Ti(NH2)Cl4* → Ti(NH)Cl4* + H* on N/Ti-terminated TiN(100)
functional: RPBE//rev-vdW-DF2
remark: this method puts whole depositions too far uphill
reaction energy (each species adsorbed separately): 0.80 eV